Simulation summary

ferroelectric lithium tantalate (R3c), neutral Li_Ta center, 40-atom simulation cell
functional: mBJ
computed largest energy gap near the Fermi level: 4.663 eV
computed energy gap between occupied and unoccupied states: 0.000 eV
lab value: undoped LiTaO3 (R3c): band gap 4.7 eV

HZO (P2₁/m), neutral Vac_O center (site 3 of 4), 24-atom simulation cell
functional: BLYP
computed largest energy gap near the Fermi level: 2.854 eV
computed energy gap between occupied and unoccupied states: 1.115 eV